Computed values

Compound; Symmetry; System; Method; Remark; Highest zone-center phonon frequency [cm⁻¹]
Pt2 Rh1 Sc1; P4/mmm, no. 123; +2% [100] uniaxial strain, lateral dimensions fixed; DFT-r2SCAN; without LO-TO splitting; 230
Pd6 Si1 Y1; P4/mmm, no. 123; -; DFT-PBEsol; without LO-TO splitting; 234
Rb1 S2 Y1; P63/mmc, no. 194; (10-10)-plane biaxial strain: +2.25%, cell clamped out of plane; PET-OMat-S (machine-learned potential); without LO-TO splitting; 290
Ag2ZnIn; I-4m2; -; MACE-MPA-0 (machine-learned potential); without LO-TO splitting; 135